Calculated properties

crystal & space group & case & method & remark & result \\
\hline
Cr$_2$MoNbC$_2$ & Pm & - & HSE03 & - & theoretical band-gap energy 0.00 eV \\
Co$_4$Ir$_2$MoTa & Amm2 & - & AM05 & - & electronic density of states near the Fermi level (within about 0.2 eV) 0.826 states/eV per atom; spin polarization ratio near the Fermi energy 5.78 %; maximum local spin moment 0.334 μ_B \\
Pd$_3$Fe & I4/mmm & - & MACE-MPA-0 (machine-learned potential) & without LO-TO splitting & maximum zone-center phonon frequency (no LO-TO splitting) 200 cm⁻¹ \\
GaIn$_3$As$_2$Sb$_2$ & Amm2 & -1% isotropic strain within the (010) plane & PET-OMat-S (machine-learned potential) & - & volume 31.0 A^3/atom \\